First-principles data

GFN1-xTB (tight binding) predicts that B<sub>3</sub>N<sub>2</sub>P in P3m1, #156 has a bulk elastic modulus of 267 GPa. DFT (PBE) predicts that In2Ga2P3As in R3m has an a-axis lattice constant of 4.091 Å, a unit cell dimension c of 40.34 Å, a theoretical density of 4.574 g/cm3, an average nearest-neighbor distance ⟨d<sub>NN</sub>⟩ of 2.470 Å and a minimum atomic pair distance r<sub>min</sub> of 2.381 Å. DFT (PBEsol) predicts that Cd<sub>5</sub>ZnP<sub>2</sub>BiAs in Amm2, #38 has a V/N of 24.6 Å3/atom. SevenNet-l3i5 (machine-learned potential) gives K<sub>3</sub>S<sub>2</sub>O in P3, #143 a VRH shear modulus G of 6.98 GPa, a Hill Young's modulus E<sub>H</sub> of 19.23 GPa, a maximum zone-centre vibrational frequency of the computational cell of 771.0 cm^-1, an isotropic Poisson ratio (VRH) of 0.378, a longitudinal sound velocity v<sub>l</sub> (polycrystalline) of 4.199 km s⁻¹ and a polycrystalline transverse sound velocity of 1.858 km s⁻¹. DFT (PBE) predicts that a neutral selenium-site vacancy (V<sub>Se</sub>) (3-fold site) in CdBe<sub>4</sub>SSe<sub>4</sub> in Imm2, #44 (30-atom supercell, referenced to the pure elements) has a ΔE<sub>f</sub> of 3.21 eV. DFT (PBEsol) gives a neutral single vacancy (V<sub>Mg</sub>) in face-centered cubic magnesium (cell size N<sub>atoms</sub> = 36) an average outward displacement of the defect's nearest neighbors of -0.026 Å and a maximum displacement of a host atom from its unrelaxed position of 0.030 Å. PBEsol+D3 gives fluorite-type AuGa<sub>2</sub> (111) (3.5 Å thick film) a density of states N(E) averaged over approximately E<sub>F</sub> ± 0.2 eV of 0.372 states/eV per atom. optB88-vdW gives a sheet of In2SeS in R3m (1 layer) (remark: doubtful: it includes the strain energy of another functional's geometry) an E<sub>f</sub> of -0.53 eV/atom. revPBE predicts that the (110) surface of RuNiGe2 in P4/mmm (4.3 Å film) (remark: doubtful: it includes the strain energy of another functional's geometry) has a surface energy γ of 0.55 J/m2. DFT (PBEsol) predicts that the (110) surface of Ti3Co2NiSi3 in Amm2 (3.5 Å film) has a density of states N(E) averaged over approximately E<sub>F</sub> ± 0.2 eV of 0.756 states/eV per atom. HSE06@PBE predicts that AlGa<sub>5</sub>As<sub>6</sub> (010) in Cm, #8 (6.1 Å thick film) has a valence band maximum below the vacuum level of 5.48 eV. Experimentally, bulk HfO2 (phase not stated) has a band gap of 5.5 eV. HSE06@PBE predicts that t-hafnium oxide (100) (5.3 Å thick film) has a theoretical bandgap of 4.25 eV.